DFT results

## Ti₅Ge₃O (P6₃/mcm)
r2SCAN results
bulk modulus: 163 GPa

## Ta₂NbSe₄S₂ (P3m1)
r2SCAN+rVV10 results
resistivity times mean free path along worst axis: 89.6 ×10⁻¹⁶ Ω m²
spin polarisation of current: 23 %

## TiRhAu (Cmcm)
r2SCAN results
formation energy: -0.6 eV/atom

## MoCrC (P2₁/c)
r2SCAN results
shear modulus: 124 GPa
Young's modulus: 310 GPa
Poisson ratio: 0.25
density: 7.68 g/cm³
hydrostatic bulk modulus: 200 GPa
universal anisotropy index: 0.27

## SrZrTiIr₂ (I4̄m2)
r2SCAN results
states at Fermi level with spin-orbit coupling: 0.68 per eV per atom

## KBeTiS₃ (Cmcm)
HSE06 results
sizes of the largest moments within atomic spheres (Ti): 0.81 μB

## Ti4Pt2Cu3 (P-3m1)
r2SCAN results
states at the Fermi level per eV per atom of its element (Ti 3d): 1.09
states at the Fermi level per eV per atom of its element (Pt 5d): 0.21
states at the Fermi level per eV per atom of its element (Cu 3d): 0.12

## VW (Cmmm)
r2SCAN results
shear modulus: 81.0 GPa
Young's modulus: 220 GPa
Poisson ratio: 0.36
density: 13.4 g/cm³
hydrostatic bulk modulus: 256 GPa
universal anisotropy index: 0.37

## HfAgIn (Cmcm)
r2SCAN results
interband ε2 (0.5 eV): 33
interband ε2 (0.75 eV): 36
interband ε2 (1 eV): 28
interband ε2 (1.25 eV): 27
interband ε2 (1.5 eV): 24
interband ε2 (2 eV): 24

## Pb₂CrO₄(TeO₃) (P2₁/c)
r2SCAN results
distance to the next valence band: 0.03 eV

## K₂MgPa₂Se₆ (C2/m)
r2SCAN+rVV10 results
sizes of spin moments (with spin-orbit coupling, Pa): 0.89 μB

## ScV₂Al₂₀ (Fd3̄m)
r2SCAN results
elastic constant (C11): 171 GPa
elastic constant (C12): 68.6 GPa
elastic constant (C44): 68.1 GPa